Simulation summary

Formula, Theory, Work of separation [J/m²], Shortest distance across [Å], Interface dipole [eV]
cubic BN(100)/tetragonal Ba2ZrO4(001), r2SCAN+rVV10, 1.54, 1.39, 3.44